* am-Ga₂O₃, O atom (bonded to 3 Ga; 3.14 Å from the defect) at an O vacancy holding one H (charge -1; as H on metal; the missing O was bonded to 3 Ga; nearest metals Ga at 1.5 Å, Ga at 1.8 Å, Ga at 2.2 Å, Ga at 3.3 Å and Ga at 3.4 Å): LAK on r2SCAN geometries (remark: such values missed their lab check; a learned potential made the glass; metals trap two of the electrons) nuclear quadrupole coupling constant C_Q of ¹⁷O 4.56 MHz
* non-crystalline In–Ga–Zn oxide with [In]:[Ga]:[Zn] = 1:4:1, O atom (bonded to 1 In, 1 Ga and 1 Zn; 2.77 Å from the defect) at an O vacancy holding one H (charge -1; as H on metal; the missing O was bonded to 2 Ga and 1 Zn; nearest metals Zn at 1.6 Å, Ga at 1.7 Å, Ga at 1.9 Å, Ga at 3.2 Å and Ga at 3.2 Å): LAK on r2SCAN geometries (remark: such values missed their lab check; a learned potential made the glass; metals trap two of the electrons, and in HSE06 such forms are almost never as stable as charge +1) nuclear quadrupole coupling constant C_Q of ¹⁷O 5.43 MHz
* amorphous Ga-Zn mixed oxide with a molar Ga-to-Zn ratio of 1:2, O atom (of a hydroxyl; neighbours Zn at 1.88 Å (which has 4 O), Zn at 1.90 Å (3 O); H at 0.973 Å; 0.97 Å from the defect) at interstitial H (charge -1; as a hydroxyl; nearest metals Zn at 2.4 Å, Zn at 2.4 Å, Ga at 2.5 Å, Zn at 2.9 Å and Zn at 3.1 Å): r²SCAN (remark: such values missed their lab check; a learned potential made the glass; metals trap two of the electrons, and in HSE06 such forms are almost never as stable as charge +1; includes a lasting rearrangement of the glass) nuclear quadrupole coupling constant C_Q of ¹⁷O -6.42 MHz, η (EFG) 0.78
* amorphous In-Ga-Zn oxide (In:Ga:Zn = 1:3:2), O atom (bonded to 1 In and 2 Zn; 2.85 Å from the defect) at an O vacancy (charge 0; the missing O was bonded to 2 In, 1 Ga and 1 Zn; nearest metals In at 1.8 Å, Zn at 1.9 Å, In at 2.3 Å, Zn at 3.2 Å and Ga at 3.2 Å): r²SCAN (remark: such values missed their lab check; a learned potential made the glass; includes a lasting rearrangement of the glass) nuclear quadrupole coupling constant C_Q of ¹⁷O 4.16 MHz, η (EFG) 0.29
* amorphous In-Ga mixed oxide with a molar In-to-Ga ratio of 2:1, O atom (bonded to 4 In and 1 Ga; 2.86 Å from the defect) at an O vacancy holding one H (charge +1; as H on metal; the missing O was bonded to 4 In; nearest metals In at 2.0 Å, In at 2.2 Å, In at 2.3 Å, In at 2.6 Å and In at 3.6 Å): HSE06 on r2SCAN geometries (remark: such values missed their lab check; a learned potential made the glass; the sign means little, as η is near 1) nuclear quadrupole coupling constant C_Q of ¹⁷O 0.70 MHz
* amorphous In-Zn mixed oxide with a molar In-to-Zn ratio of 1:5, O atom (bonded to 1 In and 3 Zn; to 2 In and 2 Zn without the defect; 3.31 Å from the defect) at an O vacancy (charge 0; the missing O was bonded to 1 In and 3 Zn; nearest metals Zn at 1.7 Å, Zn at 1.9 Å, Zn at 2.0 Å, In at 2.6 Å and Zn at 3.1 Å): LAK on r2SCAN geometries (remark: such values missed their lab check; a learned potential made the glass; it may ionize in a larger cell) nuclear quadrupole coupling constant C_Q of ¹⁷O 1.62 MHz
* non-crystalline In–Ga–Zn oxide with [In]:[Ga]:[Zn] = 3:2:1, O atom (bonded to 2 In and 1 Ga; 3.61 Å from the defect) at an O vacancy (charge +2; the missing O was bonded to 3 In; nearest metals In at 2.0 Å, In at 2.3 Å, In at 2.4 Å, Ga at 3.1 Å and Ga at 3.4 Å): LAK on r2SCAN geometries (remark: such values missed their lab check; a learned potential made the glass) nuclear quadrupole coupling constant C_Q of ¹⁷O 5.10 MHz
* amorphous In-Ga mixed oxide with a molar In-to-Ga ratio of 1:2, O atom (bonded to 1 In and 2 Ga; to 2 In and 2 Ga without the defect; 1.75 Å from the defect) at interstitial H (charge -1; as a hydroxyl; nearest metals Ga at 2.3 Å, Ga at 2.5 Å, Ga at 2.5 Å, Ga at 2.6 Å and In at 3.0 Å): r²SCAN (remark: such values missed their lab check; a learned potential made the glass; metals trap two of the electrons, and in HSE06 such forms are almost never as stable as charge +1; includes a lasting rearrangement of the glass) nuclear quadrupole coupling constant C_Q of ¹⁷O 4.00 MHz, η (EFG) 0.70
* non-crystalline In–Ga–Zn oxide with [In]:[Ga]:[Zn] = 2:1:2, O atom (bonded to 2 In and 1 Zn; 2.89 Å from the defect) at an O vacancy (charge 0; the missing O was bonded to 1 In, 1 Ga and 1 Zn; nearest metals Ga at 1.6 Å, In at 1.6 Å, Zn at 2.0 Å, In at 3.3 Å and Zn at 3.4 Å): LAK on r2SCAN geometries (remark: such values missed their lab check; a learned potential made the glass) nuclear quadrupole coupling constant C_Q of ¹⁷O 5.13 MHz
* amorphous In-Zn mixed oxide with a molar In-to-Zn ratio of 5:1, O atom (bonded to 2 In and 2 Zn; to 3 In and 1 Zn without the defect; 2.73 Å from the defect) at interstitial H (charge -1; as H on metal; nearest metals In at 1.9 Å, In at 1.9 Å, In at 2.3 Å, In at 3.0 Å and Zn at 3.6 Å): LAK on r2SCAN geometries (remark: such values missed their lab check; a learned potential made the glass; usually not the lowest form at this charge) nuclear quadrupole coupling constant C_Q of ¹⁷O -2.69 MHz
* non-crystalline In–Ga–Zn oxide with [In]:[Ga]:[Zn] = 1:1:4, O atom (bonded to 4 Zn; 3.74 Å from the defect) at an O vacancy holding one H (charge +1; as H on metal; the missing O was bonded to 1 Ga and 2 Zn; nearest metals Ga at 1.8 Å, Zn at 2.1 Å, Zn at 2.8 Å, Zn at 3.2 Å and Zn at 3.3 Å): HSE06 on r2SCAN geometries (remark: such values missed their lab check; a learned potential made the glass) nuclear quadrupole coupling constant C_Q of ¹⁷O 3.13 MHz
* amorphous Ga-Zn mixed oxide with a molar Ga-to-Zn ratio of 5:1, O atom (bonded to 2 Ga and 1 Zn at 1.82 to 2.04 Å), pristine, quenched model 7: r²SCAN (remark: such values missed their lab check; a learned potential made the glass) nuclear quadrupole coupling constant C_Q of ¹⁷O 6.02 MHz, η (EFG) 0.74